Task: estimate the r²SCAN+rVV10 result for a neutral P vacancy (site 1 of 3) in Al7P3As3Sb [Imm2] (28-atom cell, from the pure elements) (remark: doubtful: it includes the strain energy of another functional's geometry).
Answer: formation energy 4.3 eV

Task: estimate the r2SCAN meta-GGA result for a neutral vacancy on the iron sublattice (V_{Fe}) in Co5 Fe2 Ir1 [I4/mmm] (supercell size: 32 atoms, reference: pure elements).
Answer: formation energy 2.2 eV

Q: What does DFT-LDA give for a neutral In vacancy in Y6In2O [Fm-3m] (36-atom cell, from the pure elements) (remark: doubtful: it includes the strain energy of another functional's geometry)?
A: The formation energy is 3.9 eV.

Task: estimate the r2SCAN meta-GGA result for a neutral P-on-Al antisite (site 1 of 2) in Ga5Al2P7 [Cm] (42-atom cell, from the pure elements).
Answer: formation energy 3.6 eV

Q: What does r2SCAN meta-GGA give for a neutral Ti-on-As antisite in Ti6AuAs2 [P31m] (27-atom cell, from the pure elements)?
A: The formation energy is 3.9 eV.

Task: estimate the HSE06 hybrid DFT result for a neutral vacancy on the fluorine sublattice (V_{F}) in Cu1 F6 Y1 [R3̄] (supercell size: 32 atoms, reference: pure elements) (remark: doubtful: it includes the strain energy of another functional's geometry).
Answer: formation energy 1.6 eV

Task: estimate the r2SCAN meta-GGA result for a neutral Ge vacancy (site 1 of 3) in Sn2Ge3SSe4 [Cm] (30-atom cell, from the pure elements) (remark: doubtful: it relaxed to a cell whose proportions differ from the given one's by over 8%).
Answer: formation energy 0.2 eV

Task: estimate the DFT (PBEsol) result for a neutral vacancy on the phosphorus sublattice (V_{P}) (next to 3 Ga and 1 In) in Ga3 In2 P2 Sb3 [Cm] (supercell size: 30 atoms, reference: pure elements) (remark: doubtful).
Answer: formation energy 1.9 eV

Q: What does HSE06+D3(BJ) give for a neutral vacancy on the zirconium sublattice (V_{Zr}) (site 2 of 3) in S4 Te2 Zr3 [P3m1] (supercell size: 36 atoms, reference: pure elements) (remark: doubtful: it includes the strain energy of another functional's geometry)?
A: The formation energy is 5.6 eV.

Q: What does BEEF-vdW give for neutral copper on the tellurium site (Cu_{Te}) (next to 3 Ag, 2 Sn and 1 Te) in Ag1 Cu1 Sn1 Te3 [P2₁/m] (supercell size: 24 atoms, reference: pure elements) (remark: doubtful: it includes the strain energy of another functional's geometry)?
A: The formation energy is 0.6 eV.

Q: What does PET-OMat-S (machine-learned potential) give for neutral aluminum on the cobalt site (Al_{Co}) in Al3 Co2 Hf3 Rh1 [P31m] (supercell size: 27 atoms, reference: pure elements)?
A: The formation energy is 0.5 eV.

Q: What does r²SCAN+D3(BJ)-ATM give for a neutral vacancy on the strontium sublattice (V_{Sr}) (4-fold site) in Au2 Ga1 Sr5 [Fmmm] (supercell size: 32 atoms, reference: pure elements) (remark: doubtful: it includes the strain energy of another functional's geometry)?
A: The formation energy is 0.8 eV.